Simulation summary

formula; symmetry; system; method; remark; result
scandium monoselenide (ScSe); #187; -; rMS-RPBEl; doubtful: it includes the strain energy of another functional's geometry; heat of formation -1.49 eV atom⁻¹
(111) VCr surface; #227; 16.6 Å thick; PBEsol; -; E_surf 3.51 J/m^2
Pt6Ni2Al; -; (001) surface slab, ca. 8 Å thick, in the ordered crystal's own setting, outermost Pt sites occupied by Pd; HSE06; doubtful; workfunction 4.75 eV
Sc3GeS2; #164; -; r²SCAN+D3(BJ)-ATM; -; D(E) averaged from about 0.4 eV below to about 0.4 eV above E_F 0.388 states/eV per atom